We ran HSE06 on r2SCAN geometries on a Ga atom (bonded to 4 O; 3.95 Å from the defect) at an O vacancy holding two H (charge 0; as two H on metals; the missing O was bonded to 1 In, 1 Ga and 1 Zn; nearest metals Ga at 2.0 Å, Zn at 2.2 Å, In at 2.2 Å, Ga at 3.0 Å and Zn at 3.7 Å) in low-density a-InGaZnO4 (ρ = 4.75 g/cm³) (remark: such values missed their lab check; a learned potential made the glass; the sign means little, as η is near 1) and found that its quadrupole coupling C_Q of ⁷¹Ga is 9.7 MHz.